Calculated properties

tetragonal SrO₂ (strontium dioxide) in #139 | r²SCANh | computed electronic band gap: 4.33 eV